Calculated properties

- AlFe (Pm-3m), under uniaxial tension along [110], all other stress components relaxed: DFT-r2SCAN (remark: a lower, probably false magnetic state was set aside; run without spin, though a magnetic state lies lower at the highest stress; past the first instability in r2SCAN) σ_true (tension, ε = 7.5%) 20.3 GPa, σ_true (tension, ε = 10%) 25.7 GPa, σ_true (tension, ε = 12.5%) 30.3 GPa, σ_true (tension, ε = 15%) 34.1 GPa, σ_true (tension, ε = 17.5%) 37.0 GPa, σ_true (tension, ε = 20%) 39.2 GPa
- Be (P6_3/mmc), under uniaxial tension along [10-10], all other stress components relaxed: RPBE (remark: not checked against measurements) engineering tensile strain at peak stress 20 %